## InLa2Rh2 [No. 127], (100) facet, film thickness 7.6 Å
PBEsol results
density of states within about 0.2 eV of the Fermi energy: 0.515 states/eV per atom

## Si2V [No. 139], neutral antisite vanadium on the Si sublattice, 27-atom simulation cell, V-rich chemical potentials
PBEsol results
ΔEf: 0.41 eV